crystal	space group	functional	width of hyperbolic range [eV]	mean interband ε2 from 800 to 2500 nm
AlRh₆Mg₅	Immm	r²SCAN	0.00	16
InPtSr	P-62m	r²SCAN	0.00	35
Pd₄RhY	Cmmm	r²SCAN	0.00	42
InAuYb	P-62m	r²SCAN	0.00	41
Al₇Pt₄Sc₃	C2/m	r²SCAN	0.00	45
BiRhSr₂N	P4/mmm	r2SCAN+rVV10	0.84	20
Sn₂Pd₂La	C2/m	r²SCAN	0.00	24
SnGa₅Mg₆	Immm	r²SCAN	0.18	20
BiIn₆	R-3	r²SCAN	0.00	62
GaZrSc₂C	P4/mmm	r²SCAN	0.05	4.6
Zn₄NiMg	Pmma	r²SCAN	0.00	49
PtIrNb₁₄	Cmmm	r²SCAN	0.00	65
Co₈Ge	I4/mmm	r²SCAN	0.00	51
La2PtCu4Ge3	P-4m2	r²SCAN	0.00	36
EuBa₂O₄	I4/mmm	r²SCAN	0.52	1.2
GaCuPtBa	R3m	r²SCAN	0.00	21
Sc4Pd2Cu3	C2/m	r²SCAN	0.00	32
CaAu4Ge	Pmma	r²SCAN	0.00	40
SnY₆S₄	Cmcm	r²SCAN	0.00	32
Bi₂LaO₄Se	P4/mmm	r²SCAN	0.22	4.1
Cu₁₂Y	I4/mmm	r²SCAN	0.00	56
CuPdRhMg₃Y₃	P-6	r²SCAN	0.00	43
Al₂Cu₁₅Ca₂	R-3m	r²SCAN	0.00	47
InZn₂Sc₂	P4/mbm	r²SCAN	0.00	30
Ca3Zn11	Immm	r²SCAN	0.00	56
GaZnCa	P6₃/mmc	r²SCAN	0.00	30
La2ScPt3Al4	P-4m2	r²SCAN	0.00	37
Ga₄InCu₃La₂	P-4m2	r²SCAN	0.00	28
Ga₆InAg	Pmm2	r²SCAN	0.00	71
Cr₂VB₆	P6/mmm	r²SCAN	0.00	46
Y3Ag2Au	P-3m1	r²SCAN	0.00	31
RuVNb₂	P4/mmm	r²SCAN	0.00	53